| formula | symmetry | functional | remark | highest optical phonon frequency at Γ [cm-1] |
|---|---|---|---|---|
| TaNbMo₂ | Pmmm, no. 47 | PBEsol | without LO-TO splitting | 257 |